{"formula": "bismutocolumbite (BiNbO4)", "xc": "DD-r2SCANH with spin-orbit coupling", "excess of the least direct gap over the band gap by DD-r2SCANH [eV]": 0.09}
{"formula": "CsCuO2", "sg": "Cmcm", "xc": "DD-r2SCANH with spin-orbit coupling", "excess of the least direct gap over the band gap by DD-r2SCANH [eV]": 0.27}
{"formula": "Sr2Br3", "sg": "P63mc", "xc": "DD-r2SCANH with spin-orbit coupling", "excess of the least direct gap over the band gap by DD-r2SCANH [eV]": 0.06}
{"formula": "La(CN2)Cl", "sg": "P2_1/m", "xc": "DD-r2SCANH with spin-orbit coupling", "excess of the least direct gap over the band gap by DD-r2SCANH [eV]": 0.42}
{"formula": "cubic Rb2GeF6", "xc": "DD-r2SCANH with spin-orbit coupling", "excess of the least direct gap over the band gap by DD-r2SCANH [eV]": 0.00}
{"formula": "Bi2GeO5", "sg": "Cmc2_1", "xc": "DD-r2SCANH with spin-orbit coupling", "excess of the least direct gap over the band gap by DD-r2SCANH [eV]": 0.17}
{"formula": "BiAlO3", "sg": "Cm", "xc": "DD-r2SCANH with spin-orbit coupling", "excess of the least direct gap over the band gap by DD-r2SCANH [eV]": 0.45}
{"formula": "grumiplucite (Bi2HgS4)", "xc": "DD-r2SCANH with spin-orbit coupling", "excess of the least direct gap over the band gap by DD-r2SCANH [eV]": 0.00}
{"formula": "Cu3VO4", "sg": "I-42m", "xc": "DD-r2SCANH with spin-orbit coupling", "excess of the least direct gap over the band gap by DD-r2SCANH [eV]": 0.16}
{"formula": "LiHCO3", "sg": "Cc", "xc": "DD-r2SCANH", "excess of the least direct gap over the band gap by DD-r2SCANH [eV]": 0.14}
{"formula": "TiO2(B)", "sg": "C2/m", "xc": "DD-r2SCANH", "excess of the least direct gap over the band gap by DD-r2SCANH [eV]": 0.21}
{"formula": "Li3CuCl4", "sg": "P-43m", "xc": "DD-r2SCANH with spin-orbit coupling", "excess of the least direct gap over the band gap by DD-r2SCANH [eV]": 0.01}
{"formula": "Te2SO7", "sg": "Pmn2_1", "xc": "DD-r2SCANH with spin-orbit coupling", "excess of the least direct gap over the band gap by DD-r2SCANH [eV]": 0.04}
{"formula": "KMgInSb2", "sg": "I-4m2", "xc": "DD-r2SCANH with spin-orbit coupling", "excess of the least direct gap over the band gap by DD-r2SCANH [eV]": 0.04}
{"formula": "BaLu2O4", "sg": "Pnma", "xc": "DD-r2SCANH with spin-orbit coupling", "excess of the least direct gap over the band gap by DD-r2SCANH [eV]": 0.00}
{"formula": "CuGaBr4", "sg": "P-42c", "xc": "DD-r2SCANH with spin-orbit coupling", "excess of the least direct gap over the band gap by DD-r2SCANH [eV]": 0.00}
{"formula": "FrAuO2", "sg": "Cmcm", "xc": "DD-r2SCANH with spin-orbit coupling", "excess of the least direct gap over the band gap by DD-r2SCANH [eV]": 0.38}
{"formula": "Y(OH)F2·H2O", "sg": "Pnma", "xc": "DD-r2SCANH with spin-orbit coupling", "excess of the least direct gap over the band gap by DD-r2SCANH [eV]": 0.02}
{"formula": "ilmenite-type MgSnO3", "xc": "DD-r2SCANH with spin-orbit coupling", "excess of the least direct gap over the band gap by DD-r2SCANH [eV]": 0.22}
{"formula": "CaAl2SiO6", "sg": "Cc", "xc": "DD-r2SCANH", "excess of the least direct gap over the band gap by DD-r2SCANH [eV]": 0.08}
{"formula": "RbLi2F3", "sg": "Pnma", "xc": "DD-r2SCANH with spin-orbit coupling", "excess of the least direct gap over the band gap by DD-r2SCANH [eV]": 0.00}
{"formula": "Na2O2", "sg": "P-62m", "xc": "DD-r2SCANH", "excess of the least direct gap over the band gap by DD-r2SCANH [eV]": 0.47}
{"formula": "Mg2TaN3", "sg": "C2/m", "xc": "DD-r2SCANH with spin-orbit coupling", "excess of the least direct gap over the band gap by DD-r2SCANH [eV]": 0.43}
{"formula": "ThOF2", "sg": "P-3c1", "xc": "DD-r2SCANH with spin-orbit coupling", "excess of the least direct gap over the band gap by DD-r2SCANH [eV]": 0.00}